{"formula": "delta-TiH2", "sg": "Fm-3m", "case": "(111) surface, 17.9 Å film", "xc": "DFT (PBEsol)", "remark": "doubtful: it includes the strain energy of another functional's geometry", "surface formation energy [J m⁻²]": 1.58}
{"formula": "Cs6O2ICl(11-20) surface", "sg": "P-6m2", "case": "12.2 Å film", "xc": "DFT (PBE)", "surface formation energy [J m⁻²]": 0.07}